Computed values

Within HISS, a pair made of a vacant oxygen site and a nitrogen substitutional on oxygen in beta-gallium(III) oxide (C2/m) (on the O site with 4 Ga neighbours at a mean 2.01 Å and the O site with 4 Ga neighbours at a mean 2.01 Å, net spin 1 μB at charge +2 and 0 μB at charge +1, in a metastable form at charge +2) (remark: the host also self-traps holes; such barriers missed their lab check, and real ones can be far lower) is found to have a nonradiative hole capture barrier in the Marcus approximation, charge state +1 before capture of 0.00 eV.